Relaxed structures from a DFT study of Se on P's site at the In core of the 30° Shockley partial in InP (F-43m)

They can include metastable forms and reference structures, such as a clean host or a free molecule. Learned potentials proposed many of the starting structures, and made any amorphous part.

The defect in the dipole's cell (In288P287Se, charge +2, net moment 1 μB), relaxed in r2SCAN:
576
Lattice="22.3452 -20.4671 0.9988 21.172 20.4671 -0.9253 0 0 16.707" pbc="T T T"
P 13.005 9.785 -0.406
In 27.541 7.225 -0.253
P 27.512 9.778 -0.256
In 15.434 10.62 -0.279
In 29.905 10.647 -0.34
P 15.469 13.188 -0.255
P 17.894 6.388 -0.229
P 25.14 6.375 -0.194
In 20.312 7.226 -0.193
P 20.284 9.782 -0.209
In 22.698 10.627 -0.204
P 22.7 13.184 -0.166
In 17.895 14.035 -0.178
In 25.106 14.035 -0.199
In 25.209 3.822 -0.133
P 17.963 16.599 -0.087
P 25.131 16.59 -0.116
In 20.395 17.465 -0.062
In 15.859 0.442 0.034
In 22.937 0.415 0.027
P 13.521 -0.479 0.139
In 27.993 -2.987 0.241
In 13.548 -3.033 0.293
P 30.524 -7.235 0.394
P 32.963 -3.753 0.378
In 11.176 -6.564 0.484
In 32.941 -6.345 0.488
P 11.226 -4.05 0.495
P 8.737 -7.282 0.621
In 6.348 -3.007 0.738
In 35.4 -2.976 0.836
P 6.393 -0.444 0.872
In 4.062 0.469 0.993
P 42.967 -0.443 1.097
In 40.587 0.432 1.172
P 4.408 3.003 1.245
P 35.638 -0.423 1.275
In 6.862 3.831 1.306
P 6.921 6.388 1.422
In 35.953 3.944 1.537
P 9.975 -0.638 1.631
P 35.975 6.475 1.562
In 9.36 7.199 1.618
P 11.892 2.921 1.718
P 33.544 3.169 1.726
In 31.138 7.3 1.708
P 31.13 9.839 1.733
In 11.793 10.658 1.664
In 14.302 3.823 1.844
P 14.244 6.381 1.763
P 28.759 6.396 1.832
In 16.668 7.225 1.849
P 16.654 9.785 1.82
In 26.309 10.629 1.84
In 28.802 3.844 1.892
P 21.523 6.377 1.903
In 23.932 7.225 1.895
P 23.903 9.78 1.882
In 19.075 10.628 1.877
P 19.093 13.189 1.913
P 26.305 13.183 1.875
In 21.51 14.041 1.932
P 19.182 2.976 1.953
P 26.418 2.97 1.962
In 21.592 3.823 1.97
P 21.567 16.6 2.023
In 23.981 17.467 1.998
P 31.303 -0.45 2.057
P 24.175 -0.442 2.113
In 12.244 0.41 2.143
In 19.345 0.427 2.134
In 26.567 0.419 2.08
In 21.952 -16.611 2.249
P 16.946 -0.426 2.185
In 33.53 0.695 2.161
P 19.539 -17.478 2.296
P 22.01 -14.056 2.335
In 24.429 -13.207 2.341
In 21.996 -6.388 2.34
P 21.929 -3.835 2.264
In 17.101 -2.978 2.299
In 24.339 -2.993 2.273
In 17.215 -13.169 2.4
P 17.205 -10.623 2.427
P 24.447 -10.648 2.372
In 19.616 -9.783 2.376
In 26.868 -9.808 2.418
P 19.585 -7.231 2.358
P 26.857 -7.246 2.387
In 14.752 -6.399 2.447
P 14.708 -3.845 2.408
P 29.235 -3.837 2.363
In 31.656 -2.981 2.419
In 29.277 -6.402 2.463
In 9.963 -3.102 2.477
P 31.726 -10.69 2.563
In 12.374 -9.81 2.566
P 12.357 -7.264 2.609
P 34.162 -7.229 2.6
In 7.533 -6.435 2.717
In 36.596 -6.418 2.821
P 7.559 -3.885 2.776
In 7.826 0.429 2.802
P 36.66 -3.848 2.901
In 39.11 -3.015 3.008
P 2.975 -0.44 3.1
P 39.362 -0.46 3.23
In 0.592 0.438 3.161
In 36.998 0.417 3.337
P 8.136 2.928 3.377
P 37.117 2.982 3.57
In 10.594 3.722 3.746
P 10.584 6.306 3.728
In 34.773 7.292 3.67
In 32.335 4.013 3.82
P 32.344 6.529 3.802
In 13.001 7.206 3.834
P 13.006 9.782 3.772
In 29.922 10.663 3.835
P 17.887 6.374 3.949
In 27.547 7.245 3.922
P 27.523 9.797 3.921
In 15.43 10.628 3.898
P 15.457 13.196 3.919
P 15.526 2.97 3.969
P 30.011 2.987 3.976
In 17.952 3.816 4.027
In 25.207 3.828 4.043
P 25.148 6.381 3.981
In 20.306 7.221 3.986
P 20.286 9.78 3.966
In 22.7 10.631 3.974
P 22.716 13.191 4.01
In 17.884 14.034 4.003
In 25.126 14.05 3.978
In 30.088 0.426 4.138
P 22.811 2.971 4.066
P 17.947 16.596 4.1
P 25.191 16.612 4.058
In 20.372 17.461 4.12
P 27.726 -0.455 4.206
P 20.581 -0.436 4.209
In 15.66 0.425 4.236
In 22.972 0.421 4.193
P 23.134 -17.473 4.336
In 25.558 -16.611 4.341
In 20.718 -2.987 4.347
In 18.347 -16.608 4.395
P 25.629 -14.055 4.434
In 20.808 -13.198 4.429
P 23.208 -7.241 4.436
In 18.378 -6.389 4.449
P 18.318 -3.837 4.38
P 25.563 -3.847 4.381
In 27.978 -3.001 4.425
P 13.221 -0.435 4.368
P 18.395 -14.053 4.473
In 28.055 -13.213 4.502
P 20.815 -10.642 4.462
P 28.089 -10.65 4.518
In 16.003 -9.788 4.527
In 23.231 -9.797 4.457
P 15.975 -7.241 4.519
In 25.625 -6.404 4.464
In 13.475 -2.985 4.475
P 13.601 -10.641 4.624
In 30.516 -9.809 4.631
P 30.526 -7.232 4.571
P 32.982 -3.757 4.554
In 11.113 -6.355 4.671
In 32.946 -6.349 4.663
P 11.057 -3.766 4.688
P 8.732 -7.255 4.797
In 6.436 -2.999 4.906
In 35.438 -3.007 4.993
P 6.738 -0.44 4.996
In 4.296 0.427 5.135
P 42.879 -0.446 5.286
In 33.539 0.676 5.325
P 35.776 -0.47 5.408
In 40.5 0.435 5.361
P 4.447 2.981 5.412
In 6.886 3.814 5.463
P 6.933 6.377 5.584
In 35.968 3.92 5.671
P 35.978 6.457 5.741
In 9.364 7.199 5.786
In 11.794 10.658 5.84
P 11.841 2.886 5.925
P 33.562 3.137 5.86
P 14.23 6.358 5.945
In 31.131 7.309 5.911
P 31.127 9.846 5.916
In 14.273 3.792 6.033
In 28.788 3.85 6.049
P 28.752 6.401 6.008
In 16.657 7.211 6.024
P 16.65 9.774 5.991
In 26.308 10.623 6.019
P 19.189 2.976 6.128
P 26.408 2.97 6.137
In 21.598 3.822 6.147
P 21.525 6.376 6.079
In 23.934 7.222 6.07
P 23.902 9.777 6.059
In 19.072 10.621 6.052
P 19.097 13.183 6.084
P 26.299 13.175 6.059
In 21.513 14.04 6.103
P 31.423 -0.409 6.201
P 21.576 16.6 6.187
In 23.988 17.476 6.155
P 16.968 -0.435 6.282
P 24.146 -0.447 6.306
In 19.361 0.426 6.27
In 26.529 0.419 6.283
In 21.934 -16.609 6.429
P 21.923 -3.839 6.45
P 19.519 -17.478 6.474
P 22.003 -14.054 6.512
In 24.419 -13.198 6.52
P 24.445 -10.641 6.549
P 19.581 -7.234 6.543
In 21.992 -6.393 6.521
P 14.709 -3.854 6.535
P 29.25 -3.824 6.537
In 17.101 -2.986 6.455
In 24.332 -2.997 6.454
In 17.213 -13.176 6.574
P 17.203 -10.628 6.611
In 19.614 -9.787 6.557
In 26.868 -9.802 6.598
P 26.862 -7.24 6.564
In 14.757 -6.406 6.606
In 29.283 -6.392 6.639
In 31.67 -2.949 6.578
In 12.104 0.402 6.564
P 31.727 -10.691 6.736
In 12.372 -9.813 6.705
P 12.359 -7.269 6.699
P 34.16 -7.229 6.779
In 7.527 -6.45 6.907
In 9.927 -3.101 6.918
In 36.592 -6.413 7.002
P 7.528 -3.904 6.998
P 36.648 -3.844 7.099
In 39.091 -3 7.19
P 3.004 -0.429 7.187
In 7.682 0.445 7.231
In 0.613 0.438 7.271
P 39.279 -0.441 7.434
In 36.899 0.474 7.547
P 8.091 2.964 7.58
P 9.932 -0.629 7.742
P 37.095 3.016 7.754
In 34.76 7.295 7.843
In 10.562 3.741 7.942
P 10.575 6.32 7.907
P 13.006 9.784 7.948
In 32.341 3.915 7.975
P 32.355 6.46 7.965
In 12.996 7.209 8.011
In 29.905 10.646 8.018
P 15.555 2.975 8.143
P 29.987 3.004 8.138
P 17.894 6.388 8.125
In 27.541 7.225 8.108
P 20.284 9.782 8.145
P 27.512 9.778 8.101
In 15.434 10.62 8.071
P 15.47 13.187 8.085
In 30.151 0.464 8.249
P 22.809 2.966 8.248
In 17.967 3.835 8.198
In 25.209 3.821 8.227
P 25.14 6.374 8.162
In 20.312 7.226 8.162
In 22.698 10.627 8.151
P 22.7 13.184 8.189
In 17.896 14.035 8.173
In 25.106 14.035 8.156
P 25.13 16.59 8.238
P 17.967 16.598 8.26
In 20.396 17.466 8.289
P 20.534 -0.433 8.395
P 27.776 -0.442 8.355
In 15.86 0.442 8.389
In 22.936 0.414 8.382
P 23.141 -17.475 8.5
In 25.566 -16.614 8.499
In 20.7 -2.984 8.525
P 13.522 -0.479 8.494
In 18.337 -16.608 8.575
P 25.632 -14.058 8.599
In 20.805 -13.2 8.608
P 20.818 -10.645 8.639
In 23.232 -9.798 8.636
P 23.212 -7.241 8.613
In 18.363 -6.386 8.628
In 25.629 -6.4 8.639
P 18.294 -3.831 8.559
P 25.57 -3.843 8.555
In 13.549 -3.033 8.647
In 27.983 -2.989 8.594
P 18.393 -14.054 8.651
In 28.062 -13.226 8.668
P 28.089 -10.66 8.692
In 15.986 -9.786 8.704
P 15.955 -7.233 8.7
P 30.524 -7.237 8.747
P 32.969 -3.757 8.725
P 13.574 -10.622 8.8
In 30.515 -9.814 8.805
In 11.176 -6.564 8.84
In 32.942 -6.346 8.838
P 11.226 -4.05 8.849
P 8.737 -7.282 8.976
In 6.348 -3.007 9.092
In 35.408 -2.958 9.17
P 6.393 -0.444 9.226
In 4.061 0.469 9.346
P 42.952 -0.44 9.442
In 40.565 0.428 9.493
P 35.604 -0.409 9.584
P 4.409 3.002 9.599
In 6.862 3.831 9.659
P 6.921 6.387 9.775
In 35.921 3.911 9.859
P 35.972 6.45 9.912
P 9.975 -0.638 9.986
In 9.36 7.198 9.971
In 11.793 10.657 10.018
P 11.892 2.921 10.071
P 33.523 3.13 10.054
P 14.244 6.381 10.117
In 31.142 7.29 10.063
P 31.132 9.832 10.088
In 14.302 3.824 10.197
P 28.762 6.387 10.188
In 16.668 7.225 10.203
P 16.653 9.786 10.172
P 23.903 9.779 10.237
In 19.074 10.629 10.231
In 26.309 10.628 10.196
P 26.305 13.183 10.23
P 19.183 2.975 10.308
P 26.425 2.968 10.318
In 21.594 3.822 10.326
In 28.816 3.832 10.258
P 21.524 6.376 10.258
In 23.933 7.223 10.251
P 19.092 13.19 10.266
In 21.509 14.042 10.286
P 31.268 -0.452 10.355
In 26.566 0.416 10.436
P 21.566 16.602 10.376
In 23.98 17.468 10.351
P 16.948 -0.426 10.54
P 24.173 -0.444 10.469
In 12.245 0.41 10.497
In 19.348 0.427 10.491
P 19.527 -17.484 10.643
In 21.942 -16.616 10.599
P 21.926 -3.837 10.618
In 24.336 -2.995 10.627
In 33.516 0.659 10.637
P 22.005 -14.06 10.687
In 17.206 -13.18 10.747
In 24.424 -13.211 10.694
P 24.443 -10.652 10.725
In 19.612 -9.788 10.728
P 26.852 -7.252 10.74
P 19.582 -7.235 10.711
In 21.993 -6.392 10.693
P 29.224 -3.846 10.714
In 17.102 -2.979 10.653
In 31.632 -2.961 10.734
P 17.202 -10.632 10.779
In 26.864 -9.812 10.771
In 14.752 -6.4 10.801
In 29.271 -6.408 10.813
P 14.708 -3.845 10.762
In 9.963 -3.102 10.832
P 31.725 -10.691 10.916
In 12.374 -9.813 10.922
P 12.357 -7.266 10.964
P 34.161 -7.228 10.953
In 7.533 -6.436 11.072
P 7.559 -3.885 11.131
In 36.601 -6.434 11.162
P 36.676 -3.858 11.227
In 7.825 0.429 11.156
In 39.125 -3.024 11.359
P 2.967 -0.439 11.451
In 0.582 0.438 11.507
In 37.047 0.435 11.54
P 39.388 -0.47 11.584
P 8.136 2.928 11.731
P 37.099 2.974 11.915
In 34.774 7.282 12.018
In 10.594 3.722 12.099
P 10.584 6.307 12.082
P 13.005 9.783 12.126
In 32.372 3.998 12.172
P 32.348 6.517 12.156
In 13 7.206 12.187
In 29.924 10.658 12.188
P 15.526 2.97 12.323
P 30.038 2.966 12.33
P 17.887 6.375 12.303
P 25.152 6.378 12.336
In 20.305 7.221 12.34
In 27.552 7.24 12.277
P 20.286 9.781 12.32
P 27.524 9.792 12.275
In 15.431 10.626 12.251
In 22.7 10.632 12.327
P 15.456 13.196 12.272
In 25.125 14.051 12.331
P 22.816 2.97 12.422
In 17.951 3.817 12.38
In 25.214 3.824 12.399
P 22.715 13.192 12.363
In 17.885 14.031 12.358
P 25.19 16.613 12.412
In 30.104 0.389 12.483
P 17.949 16.595 12.458
In 20.374 17.463 12.474
P 27.729 -0.458 12.563
P 20.587 -0.436 12.565
In 15.66 0.425 12.59
In 22.98 0.42 12.552
P 23.13 -17.474 12.685
In 18.333 -16.612 12.74
In 25.555 -16.612 12.693
P 18.318 -3.838 12.734
P 25.56 -3.85 12.734
In 20.719 -2.987 12.701
P 13.221 -0.435 12.722
P 18.39 -14.057 12.823
P 25.628 -14.056 12.787
In 20.804 -13.202 12.781
P 20.812 -10.646 12.815
In 23.228 -9.8 12.81
P 23.205 -7.243 12.79
In 18.378 -6.39 12.803
In 25.623 -6.406 12.817
In 13.475 -2.985 12.829
In 27.974 -3.002 12.778
In 28.054 -13.214 12.855
P 28.087 -10.651 12.871
In 16.003 -9.791 12.879
P 15.976 -7.243 12.872
P 30.52 -7.235 12.923
P 32.952 -3.752 12.897
P 13.603 -10.649 12.976
In 30.514 -9.812 12.984
In 11.113 -6.356 13.025
In 32.937 -6.353 13.013
P 11.057 -3.767 13.042
P 8.733 -7.258 13.151
In 35.428 -3.173 13.331
In 6.435 -2.999 13.26
P 6.735 -0.439 13.349
In 33.514 0.692 13.441
In 4.292 0.428 13.486
P 42.879 -0.443 13.641
In 40.506 0.453 13.717
Se 35.903 -0.501 13.832
P 4.445 2.982 13.764
In 6.886 3.814 13.816
P 6.932 6.377 13.938
In 35.949 3.913 14.021
P 35.983 6.451 14.091
In 9.364 7.199 14.14
P 33.571 3.108 14.238
In 11.793 10.659 14.194
P 11.841 2.886 14.278
P 14.229 6.358 14.298
In 31.136 7.301 14.262
P 16.649 9.776 14.346
P 31.13 9.84 14.27
In 14.273 3.792 14.386
In 28.81 3.837 14.394
P 21.525 6.376 14.432
P 28.758 6.391 14.361
In 16.656 7.212 14.378
In 23.934 7.222 14.421
P 23.902 9.777 14.412
In 19.072 10.621 14.406
In 26.308 10.623 14.37
P 19.096 13.183 14.439
P 26.298 13.176 14.411
P 19.189 2.976 14.481
P 26.422 2.969 14.494
In 21.598 3.822 14.499
In 21.512 14.04 14.456
P 21.575 16.601 14.542
In 23.988 17.477 14.509
P 16.968 -0.436 14.635
P 31.473 -0.393 14.568
In 19.362 0.426 14.623
In 26.55 0.418 14.646
P 24.162 -0.444 14.666
P 19.516 -17.465 14.824
In 21.936 -16.606 14.779
P 21.926 -3.837 14.804
In 17.101 -2.986 14.809
In 24.336 -2.995 14.809
P 22.003 -14.052 14.865
In 17.216 -13.176 14.925
In 24.42 -13.197 14.872
P 24.446 -10.64 14.902
In 19.615 -9.786 14.909
P 19.582 -7.233 14.896
P 26.862 -7.239 14.917
In 21.993 -6.391 14.875
P 14.709 -3.855 14.888
P 29.253 -3.823 14.888
In 31.667 -2.925 14.94
In 12.103 0.402 14.917
P 17.205 -10.628 14.964
In 26.868 -9.801 14.951
In 14.758 -6.407 14.958
In 29.284 -6.39 14.994
P 31.726 -10.691 15.09
In 12.374 -9.816 15.055
P 12.359 -7.272 15.052
P 34.157 -7.226 15.132
In 7.527 -6.45 15.259
In 9.926 -3.101 15.27
In 36.595 -6.431 15.365
P 7.527 -3.904 15.351
P 36.647 -3.853 15.467
In 39.095 -3.005 15.547
P 3.004 -0.428 15.541
In 0.614 0.44 15.627
In 7.681 0.446 15.583
P 39.325 -0.445 15.806
P 8.09 2.964 15.933
P 9.931 -0.628 16.095
In 37.019 0.55 16.083
P 37.112 3.074 16.12
In 34.764 7.298 16.19
In 10.561 3.741 16.296
In 32.354 3.917 16.322
P 10.575 6.32 16.261
P 32.359 6.462 16.326
In 12.996 7.209 16.364
P 15.555 2.975 16.495
P 30.002 3.005 16.502
In 30.193 0.467 16.605
P 22.808 2.967 16.599
In 17.966 3.836 16.551
P 20.536 -0.432 16.748
P 27.811 -0.437 16.724
P 23.141 -17.473 16.852
In 18.365 -16.584 16.937
In 25.567 -16.613 16.851
P 18.295 -3.83 16.913
P 25.578 -3.837 16.91
In 20.701 -2.983 16.878
P 25.633 -14.057 16.952
P 18.402 -14.035 17.007
In 20.815 -13.19 16.963
In 28.062 -13.225 17.022
P 28.09 -10.658 17.045
P 20.823 -10.637 16.993
In 23.237 -9.792 16.99
P 23.217 -7.236 16.967
In 18.364 -6.385 16.981
In 25.633 -6.395 16.993
In 15.988 -9.784 17.057
P 15.956 -7.232 17.053
P 13.576 -10.62 17.152
In 30.515 -9.813 17.16
